Task: estimate the DFT-r2SCAN result for tantalum tungsten chromium nitride (TaW4CrN6) (P-6m2).
Answer: density of states within about 0.4 eV of the Fermi energy 0.456 states/eV per atom, spin polarization near the Fermi level 1.92 % and largest atomic spin magnetic moment 3.323 μB

Q: What does r2SCAN-L give for ordered Si2Se2.5S0.5 (C2/m)?
A: The density of states within about 0.2 eV of the Fermi energy is 0.248 states/eV per atom.

Task: estimate the rVV10 result for the Y-Ru-Zn compound YRuZn4 (F-43m).
Answer: formation energy -0.3 eV per atom

Q: What does PET-OMat-S (machine-learned potential) give for the Nb-Mo-Co compound NbMo4Co (F-43m) (in the unit cell of NbFe4Co)?
A: The shear modulus (VRH average) is 120.2 GPa, the VRH Young's modulus is 337.4 GPa, the single-crystal elastic constant C11 is 708.5 GPa, the single-crystal elastic constant C12 is 524.5 GPa, the single-crystal elastic constant C44 is 143.6 GPa and the VRH Poisson's ratio is 0.404.

Task: estimate the DFT-PBEsol result for BiTeSe3 (P2_1/m).
Answer: average volume per atom 30 Å³ per atom

Q: What does DFT-PBEsol give for the Mg-Zr-Sc compound Mg2Zr2Sc (I4/mmm)?
A: The bulk modulus B_0 is 64 GPa.

Task: estimate the PBEsol+SOC result for chromium monosulfide (CrS) (P6_3/mmc) (in the unit cell of CrSe).
Answer: net spin moment 1.8 μB/atom

Task: estimate the PET-OMat-S+D3(BJ) (machine-learned potential) result for BeMg2Zn2SeTe4 (Cm).
Answer: average volume per atom 27 Å³ per atom

Task: estimate the DFT-PBEsol result for SiTe3 (P4/mmm).
Answer: formation energy 0.2 eV per atom

Q: What does DFT-PBEsol give for iron cadmium silicide (FeCdSi5) (Ama2)?
A: The average volume per atom is 15 Å³ per atom.

Q: What does BEEF-vdW give for GaAl5N5Sb (P3m1) ((0001) biaxial strain, ε = +0.75%)?
A: The density of states within about 0.4 eV of the Fermi energy is 0.098 states/eV per atom.

Q: What does GLLB-SC give for LiZnCdGaSe4 (I-4)?
A: The harmonic mean of the directional hole effective masses is 0.399 mₑ.